DFT results

transition-state theory on r2SCAN+rVV10 run on one CO molecule on free-standing single-layer graphene with one N-substituted nanopore (six C atoms of one ring removed, 6 edge C → N) (remark: not checked against measurements; rough, by a factor of ten or more; no tunnelling) finished: log10 of the rate of crossing the barrier through the sheet in s⁻¹ (per opening, from the gas at 1 bar, 25 °C) = 1.6, log10 of the prefactor for crossing the barrier through the sheet in s⁻¹ (per opening, from the gas at 1 bar, 25 °C) = 4.6, log10 of the rate of crossing the barrier through the sheet in s⁻¹ (per opening, from the gas at 1 bar, 400 °C) = 3.8, log10 of the prefactor for crossing the barrier through the sheet in s⁻¹ (per opening, from the gas at 1 bar, 400 °C) = 5.2
transition-state theory on HSE06-D3(BJ) on r2SCAN+rVV10 geometries run on one H2 molecule on free-standing monolayer h-BN with a four-atom hole (one N and its three neighbours) whose 6 rim atoms each carry one H (remark: not checked against measurements; rough, by a factor of ten or more; no tunnelling) finished: log10 of the rate of crossing the barrier through the sheet in s⁻¹ (per opening, from the gas at 1 bar, 25 °C) = -0.3, log10 of the rate of crossing the barrier through the sheet in s⁻¹ (per opening, from the gas at 1 bar, 400 °C) = 4.1